With HSE06, we obtain for W2Si3As3Se4 (space group P-6) a calculated VBM–CBM gap of 1.26 eV.
With HSE06, we obtain for Tl2PbZrSe4 (space group I-42m) a calculated VBM–CBM gap of 2.14 eV.